According to DD-PBE0 on HSE06 geometries, the silicon-tin pair (Si_i–Sn_Si) in diamond cubic Si (charge +1, spin 1/2, about Cs symmetry, nucleus: Si with 4 Si at 2.35 to 2.38 Å, 3.06 Å from the atom with the most spin, mean of 2 alike) (remark: this charge is never the stable one; the isotropic part lacks core polarization) has a ²⁹Si isotropic hf coupling (Axx + Ayy + Azz)/3 of -15.9 MHz and a ²⁹Si anisotropic hyperfine parameter b (with A∥ = a + 2b) of -1.43 MHz. At the DD-PBE0 on HSE06 geometries level, iron in an interstitial position in 4H-SiC (4H polytype, charge 0, spin 1, about C3v symmetry, nucleus: Si with 4 C at 1.84 to 1.88 Å, 3.67 Å from the atom with the most spin) (remark: the isotropic part lacks core polarization) shows a ²⁹Si isotropic hf coupling (Axx + Ayy + Azz)/3 of 8.02 MHz and a ²⁹Si anisotropic hyperfine parameter b (with A∥ = a + 2b) of -0.08 MHz.